We ran r2SCAN+D4 on WAsOF7 in P1 and found that its cell volume per atom is 15 Å³ per atom.
We ran RPBE on trigonal Ba2Fe(CN)6 in P-3 (compare: mixture) and found that its RPBE equilibrium volume is 20.51 Å³ per atom and its ΔE_f (RPBE) is -0.333 eV per atom.
When orthorhombic Fe2CoB in Pnma is calculated with DFT (PBE), the calculated E_gap is 0.0 eV.
When Lu2AlBi3 in P63/mcm is calculated with r2SCAN meta-GGA, the theoretical density is 8.64 g/cm3, the cohesive energy (E_coh) is 3.63 eV per atom and the density of states at the Fermi level is 0.151 per eV per atom.
We ran r2SCAN meta-GGA on triclinic MgS2O7 in P-1 and found that its ΔH_f is -1.8 eV per atom.
When hexagonal CaPdIn in P-62m is calculated with r2SCAN meta-GGA, the bulk modulus B_0 is 69 GPa.
When cubic CsKPbCl6 in F-43m is calculated with HSEsol, the ΔH_f is -1.4 eV per atom.
We ran r2SCAN meta-GGA on hexagonal MnMoN2 in P63/mmc and found that its cell volume per atom is 10 Å³ per atom.